First-principles data

## amorphous (HfO<sub>2</sub>)<sub>0.92</sub>(SrO)<sub>0.08</sub>
r2SCAN with HSE06's shift results
remark: a learned potential made the glass
computed band gap energy by the Tauc method: 5.507 eV
index of refraction at 633 nm: 2.047

## amorphous Nb35Ti7Te58 oxide
r2SCAN+rVV10 results
remark: a learned potential made the glass
vibrational specific heat (harmonic, T = 500 K): 0.488 kJ/(kg K)
vibrational specific heat (harmonic, T = 600 K): 0.504 kJ/(kg K)